compound & space group & system & theory & result \\
\hline
monoclinic HfMn9O20 & C2/m & - & PBE+U & max. atomic spin moment ms 3.190 μ_B \\
orthorhombic Au4CeSi2 & Cmmm & +3% biaxial strain parallel to (100) & PBE & max. atomic spin moment ms 0.680 μ_B; average of the two in-plane principal stresses (tension taken as positive) 4.503 GPa \\
cubic CoS6Sr2W & Fm-3m & P = 8 GPa & AM05 & max. atomic spin moment ms 0.562 μ_B \\
orthorhombic AlCrCsO4 & Imm2 & - & r2SCAN & max. atomic spin moment ms 1.760 μ_B \\
orthorhombic F7FeInNa2 & Imma & - & r2SCAN & max. atomic spin moment ms 3.680 μ_B \\
monoclinic MnNiP2S6 & C2 & -3.6% biaxial strain parallel to (001) & LDA & max. atomic spin moment ms 3.773 μ_B; E_strain 26.89 meV atom⁻¹; average of the two in-plane principal stresses (tension taken as positive) -7.230 GPa \\
BaMnF5 & P212121 & - & r2SCAN & max. atomic spin moment ms 3.750 μ_B \\
cubic Mn2O7Sn2 & Fd-3m & - & PBE+U & max. atomic spin moment ms 4.410 μ_B \\